First-principles data

interstitial H near the a-ZrO2/a-Al2O3 interface (3.3 Å inside a-ZrO2 from interface 1, coordinated by 1 O (q = +1) or 2 Zr (q = -1)) was studied in HSE06 (remark: one site in one model; a metastable level; this method missed its lab check), where its trap energy E_T − E_V for the 0/-1 transition, with respect to the a-ZrO2 valence band equals 1.94 eV, its energy from the 0/-1 transition level up to the amorphous ZrO2 CBM equals 3.12 eV, its trap energy E_T − E_V for the 0/-1 transition, with respect to the a-Al2O3 valence band equals 1.98 eV and its energy from the 0/-1 transition level up to the amorphous Al2O3 CBM equals 3.46 eV.